Simulation summary

W2Mo2S3Te5 in Pm, -3.6% biaxial strain in the (001) plane; rev-vdW-DF2; longest Te–X distance (X = first-shell neighbor): 2.731 Å; lattice strain Δd/d$_0$ of the (001) planes: 1.854 %
monoclinic Pb$_6$SeTe$_5$ in C2/m, (100)-plane biaxial strain: -1.2%; DFT (PBE); longest Te–X distance (X = first-shell neighbor): 3.280 Å
Pt2S2SeTe in C2/m, +1% uniaxial strain along [010]; r2SCAN+D3(BJ); longest Te–X distance (X = first-shell neighbor): 2.679 Å; average strain perpendicular to the loading direction: -0.925 %
monoclinic Pb$_5$Se$_2$Te$_3$ in C2/m, (001)-plane biaxial strain: +1%; DFT (PBEsol); longest Te–X distance (X = first-shell neighbor): 3.268 Å; lattice strain Δd/d$_0$ of the (001) planes: -0.603 %
Ag4SeTe in Pc, at 1 GPa; DFT (r2SCAN); longest Te–X distance (X = first-shell neighbor): 3.147 Å; relative volume variation: -1.730 %
monoclinic W$_4$Se$_7$Te in Cm, (100)-plane biaxial strain: +2.4%; PBE+D3(BJ); longest Te–X distance (X = first-shell neighbor): 2.722 Å; lattice strain Δd/d$_0$ of the (100) planes: -0.945 %
monoclinic Sn$_4$Ge$_2$Se$_3$Te$_3$ in P2/m, at 4 GPa; DFT (r2SCAN); longest Te–X distance (X = first-shell neighbor): 3.020 Å; relative volume variation: -6.639 %
Td-WTe$_2$, (001)-plane biaxial strain: -3.6%; r2SCAN+D3(BJ); longest Te–X distance (X = first-shell neighbor): 2.785 Å; lattice strain Δd/d$_0$ of the (001) planes: 2.897 %
Cd2Sn2S3Te in Pmmm, at 4 GPa; DFT (PBE); longest Te–X distance (X = first-shell neighbor): 2.956 Å; relative volume variation: -6.133 %
orthorhombic ScCuOTe in Pmm2, (001)-plane biaxial strain: +2%; DFT (PBEsol); longest Te–X distance (X = first-shell neighbor): 2.552 Å; lattice strain Δd/d$_0$ of the (001) planes: -1.869 %
orthorhombic Cd$_3$Se$_2$Te in Cmc2$_1$; DFT (PBEsol); longest Te–X distance (X = first-shell neighbor): 2.804 Å
orthorhombic WMo$_3$Te$_8$ in Imm2, (010)-plane biaxial strain: +1%; rev-vdW-DF2; longest Te–X distance (X = first-shell neighbor): 2.742 Å; lattice strain Δd/d$_0$ of the (010) planes: -0.508 %
monoclinic In$_4$S$_3$Te$_3$ in C2/m, (100)-plane biaxial strain: -1%; r2SCAN+rVV10; longest Te–X distance (X = first-shell neighbor): 3.084 Å; lattice strain Δd/d$_0$ of the (100) planes: 1.078 %
orthorhombic BeGeCTe in I2$_1$2$_1$2$_1$; DFT (PBEsol); longest Te–X distance (X = first-shell neighbor): 2.599 Å
Zn2Hg2Se3Te in Pm, -2.4% uniaxial strain along [100]; DFT (PBEsol); longest Te–X distance (X = first-shell neighbor): 2.745 Å; average strain perpendicular to the loading direction: 0.806 %
InGaTe2 in I222, -4.5% biaxial strain in the (001) plane; DFT (PBE); longest Te–X distance (X = first-shell neighbor): 2.830 Å; lattice strain Δd/d$_0$ of the (001) planes: 4.998 %
Ag2In2SeTe3 in C2, +1.2% biaxial strain in the (001) plane; DFT (PBEsol); longest Te–X distance (X = first-shell neighbor): 2.810 Å; lattice strain Δd/d$_0$ of the (001) planes: -1.471 %
monoclinic Pb$_2$Ge$_2$Se$_3$Te$_3$ in Cm, +1.5% uniaxial deformation along [010]; DFT-LDA; longest Te–X distance (X = first-shell neighbor): 3.239 Å; average strain perpendicular to the loading direction: -0.632 %
monoclinic Pb$_8$Se$_7$Te in C2/m, (100)-plane biaxial strain: +2%; DFT (r2SCAN); longest Te–X distance (X = first-shell neighbor): 3.219 Å; lattice strain Δd/d$_0$ of the (100) planes: -2.082 %
orthorhombic MnOTe in Imm2; DFT (PBEsol); longest Te–X distance (X = first-shell neighbor): 2.677 Å
Te2As2S in C2/m, +2.4% biaxial strain in the (100) plane; PBE+D3(BJ); longest Te–X distance (X = first-shell neighbor): 3.069 Å; lattice strain Δd/d$_0$ of the (100) planes: -1.413 %
orthorhombic MnTe in Cmcm, (001)-plane biaxial strain: +4.5%; DFT (PBEsol); longest Te–X distance (X = first-shell neighbor): 2.916 Å; lattice strain Δd/d$_0$ of the (001) planes: -4.224 %
orthorhombic MnZn$_3$SeTe$_3$ in Amm2, at 1 GPa; DFT (PBEsol); longest Te–X distance (X = first-shell neighbor): 2.671 Å; relative volume variation: -1.819 %
monoclinic Mg$_2$CdHgTe$_4$ in Cm, (001)-plane biaxial strain: +1.5%; DFT (PBEsol); longest Te–X distance (X = first-shell neighbor): 2.846 Å; lattice strain Δd/d$_0$ of the (001) planes: -1.851 %
In4TeSeS2 in No. 6, (001) in-plane biaxial strain of -2.25%; DFT (PBEsol); longest Te–X distance (X = first-shell neighbor): 2.889 Å; lattice strain Δd/d$_0$ of the (001) planes: 1.096 %
orthorhombic Te$_3$O$_4$ in Pmmm; PBE+D3(BJ); longest Te–X distance (X = first-shell neighbor): 2.776 Å
orthorhombic HgZnSTe in Pmm2, (001)-plane biaxial strain: -0.8%; DFT (PBE); longest Te–X distance (X = first-shell neighbor): 2.823 Å; lattice strain Δd/d$_0$ of the (001) planes: 1.013 %
ZnHgSeTe in Pmm2; DFT (PBE); longest Te–X distance (X = first-shell neighbor): 2.838 Å
Ge2Bi2Te5 in Cm, +1% biaxial strain in the (100) plane; DFT (PBE); longest Te–X distance (X = first-shell neighbor): 3.484 Å; lattice strain Δd/d$_0$ of the (100) planes: -0.503 %
monoclinic Mo$_4$S$_3$Te$_5$ in Pm, (001)-plane biaxial strain: +1.5%; PBE+D3(BJ); longest Te–X distance (X = first-shell neighbor): 2.787 Å; lattice strain Δd/d$_0$ of the (001) planes: -1.634 %
monoclinic MgMnSeTe in Pm, -1% uniaxial deformation along [001]; DFT (PBEsol); longest Te–X distance (X = first-shell neighbor): 2.938 Å; average strain perpendicular to the loading direction: 0.272 %
monoclinic AuNaTe$_4$ in P2/c, at 4 GPa; DFT (r2SCAN); longest Te–X distance (X = first-shell neighbor): 2.760 Å; relative volume variation: -14.36 %